Computed values

## As2CuNiSr2 [P-6m2, hexagonal], neutral C in an interstitial position, supercell of 24 atoms
PBEsol+DMFT results
largest lasting magnetic moment of any d shell in the paramagnetic regime: 0.243 μ_B
largest equal-time local magnetic moment of any d shell: 0.974 μ_B

## B20 NiSi, Mg dopant on a Si site, site fraction 1/16
DFT (PBEsol) results
ΔE_sub: -0.54 eV

## Mg3Sc12Zr [P4/mmm, tetragonal], Hf dopant on a Sc site (site 2 of 5), site fraction 1/24
HSE06 hybrid DFT results
electronic density of states near the Fermi level (within about 0.4 eV): 1.013 states/eV per atom

## FNSr2 [Fd-3m, cubic]
DFT (PBEsol) results
arithmetic mean of the Voigt and Reuss shear moduli: 37.98 GPa
isotropic Young's modulus in the Voigt–Reuss–Hill (VRH) scheme: 94.58 GPa
elastic modulus C11: 107.9 GPa
elastic modulus C12: 38.78 GPa
elastic modulus C44: 40.47 GPa